cubic CsPbBr3 (Pm-3m) (-2.4% uniaxial strain along [111]) was studied in LDA, where its elastic strain energy equals 0.753 meV/atom and its uniaxial stress (tension positive) equals -0.252 GPa. A 2D slab of HfZrNbSe6 was studied in revPBE (remark: doubtful), where its near-Fermi-level density of states (DOS, window half-width ≈ 0.2 eV) equals 0.497 states/eV per atom.